| crystal | system | theory | remark | result |
|---|---|---|---|---|
| gaseous GaCl2(NH2)⁻ | doublet, anion of: amidodichlorogallium | ωB97X-D3(BJ) | - | zero-point energy 0.728 eV; lowest harmonic wavenumber 94 cm-1; highest harmonic wavenumber 3614 cm-1 |
| aqueous conversion of [PbCl2(H2O)] (trigonal pyramidal, singlet) to [PbCl2(H2O)3] (square pyramidal, singlet) | balanced by liquid water | ωB97M-V/SMD//B3LYP-D4 with 12 explicit outer waters and a learned potential's vibrations | not checked against measurements; unsure by about 10 kJ/mol | standard Gibbs energy change at 25 °C 1.0 kJ/mol |
| M-phase (P21/c) ZrO₂ (001) film with 6 layers of metal ions and vacuum on both sides | 2×1 cell, bare | r²SCAN on r²SCAN+rVV10 geometries | not checked against measurements | surface energy (mean of both faces) 1.6 J/m²; energy relative to the bulk monoclinic (P21/c) phase 437.0 meV per cation; magnitude of the difference between its faces' vacuum levels 0.00 eV |
| In-Ga-Zn oxide (amorphous, 1:4:1 metal atomic ratio) | Ga atom (bonded to 4 O; 3.24 Å from the defect) at interstitial H (charge -1; as H on metal; nearest metals Ga at 1.6 Å, Ga at 1.7 Å, Ga at 2.9 Å, Ga at 3.1 Å and Ga at 3.2 Å) | LAK on r²SCAN geometries | such values missed their lab check; a learned potential made the glass; usually not the lowest form at this charge | quadrupole coupling C_Q of ⁷¹Ga 19.4 MHz |
| Mo(CO)(NO)* fragmentation step giving Mo(NO)* + CO* on an Mo(110) slab | - | r²SCAN+rVV10//rev-vdW-DF2 | the same calculation in rev-vdW-DF2 missed its lab check | activation barrier from the adsorbed reactant 1.32 eV |
| single Rh adatom on Si0.5Ge0.5(100)-(2×1), with one H on each dimer atom | including any reaction with the surface | r²SCAN+rVV10 | this method missed its lab check; an atom lies within the surface; it reacts with the surface, and a lower structure may well be missing | binding energy against the free atom (positive if bound) 4.69 eV |
| overall reaction Ru(PF₃)₅(g) + 15 HCOOH(g) → Ru(s) + 15 CO₂(g) + 5 PH₃(g) + 15 HF(g) | - | RPBE//rev-vdW-DF2 | this method missed its lab check, putting depositions too far uphill | electronic reaction energy 4.91 eV; reaction free energy with each gas at 1 bar (200 °C) -9.23 eV; reaction free energy with each gas at 1 bar (300 °C) -11.78 eV; reaction free energy with each gas at 1 bar (400 °C) -14.34 eV |
| gaseous HfCl4(NHMe2) | name: tetrachloro(dimethylamine)hafnium | binary-encounter-Bethe (BEB) theory on Hartree-Fock orbitals with an ωB97M-V threshold | not checked against measurements; Hartree-Fock's electronic state may differ from DFT's | total electron-impact ionization cross section at 12 eV 0.283 Å²; total electron-impact ionization cross section at 15 eV 2.39 Å²; total electron-impact ionization cross section at 20 eV 7.87 Å²; total electron-impact ionization cross section at 30 eV 15.5 Å²; total electron-impact ionization cross section at 50 eV 21.7 Å²; total electron-impact ionization cross section at 70 eV 23.1 Å² |
| β-Si3N4(0001) with 6.0 NH2 and 6.0 NH per nm² | band of the symmetric C-H stretch of CH3 bonded to C (3 modes per cell) at the reacting site after the step N-H* + Hf(NEtMe)4 → N-Hf(NEtMe)3* + HNEtMe, 1.5 nm² cell | DFT-PBEsol | the product may have lower forms | mean length of the stretching bonds 1.104 Å |
| acid hydrolysis of the Zr–O bond in the ZrO₂ cluster model Zr(OH)₂F-OZr(OH)₃ by aqueous H₃O⁺ | 3 further explicit waters, etchant at 1 mol/L, hydrolysis | LC-ωPBE-D3(BJ)/SMD//B3LYP-D4 | this method missed its lab check; the change with temperature is unreliable; the metal has fewer neighbors than in many solids, so may react far more easily than its film; the metal may hold too few waters; ωB97M-V's barriers on metals are below measured ones; forms with a further bridge, which can be much lower, were left out | log10 of the Eyring rate per bond in s⁻¹ (80 °C, 1 mol/L of etchant) 3.9; log10 of the Eyring rate per bond in s⁻¹ (160 °C, 1 mol/L of etchant) 5.4 |
| Se(NH₂)⁺ + NH₂ + 2e⁻ channel in electron ionization of gas-phase Se(NH₂)₂ | - | B2GP-PLYP-D3(BJ)//ωB97X-D3(BJ) | not checked against measurements | thermochemical threshold energy at 0 K 10.80 eV |
| Co(0001) (bare) versus SiOCH, represented by methylated amorphous SiO₂ with 2.8 Si–CH₃ and 1.4 OH per nm² | initial uptake of bis(ethylcyclopentadienyl)ruthenium after the inhibitor butanal (100 Pa; a full layer wherever it stays), precursor at 10 Pa | transition-state theory on r²SCAN+rVV10 (no better than guessing on published processes) | this method missed its lab check on sticking probabilities; first steps on ideal surfaces, not a film's selectivity; one patch of a glass that a learned potential made; the limits are for a further step that takes 1 s or no time; the slab may have a lower form; this approach missed its lab check on selectivity; uptake on Co(0001) is rough; uptake on SiOCH may be too high | lower limit of log10 of the uptake rate on Co(0001) over that on SiOCH (150 °C) -31.8; upper limit of log10 of the uptake rate on Co(0001) over that on SiOCH (150 °C) -27.8 |